Computed values

Task: estimate the HSE06 hybrid DFT result for the S-vacancy pair (S_{N}–Vac_{N}) in cubic BN (charge +1, spin 1/2, about Cs symmetry, nucleus: B with 2 N at 1.55 Å, 1 S at 1.87 Å and 1 B at 2.00 Å, 2.66 Å from the atom with the most spin) (remark: a lower, rearranged state exists; in a test radical the isotropic part was over 25% off the all-electron value).
Answer: isotropic ¹¹B hyperfine coupling a 128 MHz and axial ¹¹B hyperfine coupling b (A∥ = a + 2b) 11.0 MHz